Computed values

A (100) slab of TlHf2S4 (thallium hafnium sulfide) (P2/c) (another cut) was studied in r²SCAN, where its γ_surf equals 0.20 J/m².